Calculated properties

Al$_2$SbP (space group I-42d, No. 122) by DFT-r2SCAN -> energy of formation -0.47 eV per atom
Co$_2$KSe$_3$ (space group Cmcm, No. 63) by DFT-r2SCAN -> energy of formation -0.58 eV per atom
LiBeH3 (space group C2) by DFT-r2SCAN -> energy of formation -0.27 eV per atom
Ti$_3$Fe$_7$O$_{15}$ (space group Cc, No. 9) by r2SCAN+U -> energy of formation -2.21 eV per atom
SnRu$_2$Ce$_2$ (space group Cmmm, No. 65) by DFT-r2SCAN -> energy of formation -0.56 eV per atom
rock-salt germanium(II) selenide by DFT-r2SCAN -> energy of formation -0.14 eV per atom [expt.: GeSe (Pnma): formation enthalpy = -50.3 kJ/mol (298.15 K)]
dialuminum tritelluride (Al$_2$Te$_3$) (space group Cc, No. 9) by DFT-r2SCAN -> energy of formation -0.55 eV per atom [expt.: Al2Te3 (phase not stated): formation enthalpy = -78 kcal/mol (298 K, combustion microbomb calorimetry)]
Al$_2$Nb$_3$ (space group P4/mbm, No. 127) by DFT-r2SCAN -> energy of formation -0.33 eV per atom